First-principles data

* gaseous Ph, name: phenyl radical: ωB97X-D3(BJ) Hirshfeld charge on the C atom that bears no H -0.03 e, least positive Hirshfeld charge on one CH group 0.00 e, most positive Hirshfeld charge on one CH group 0.01 e, Hirshfeld spin population on the C atom that bears no H 0.78, lowest Hirshfeld spin population on one CH group -0.02, highest Hirshfeld spin population on one CH group 0.07